Computed values

Task: estimate the DFT-r2SCAN result for the P_Si-Si_Hf associate in tetragonal HfO4Si in I4_1/amd, No. 141 (Cs-symmetric defect, net charge +1) (remark: the structure may be metastable in r2SCAN).
Answer: mean separation of the defect's phosphorus atom from 4 neighbouring oxygen atoms 1.535 angstrom and net spin magnetic moment 0 Bohr magnetons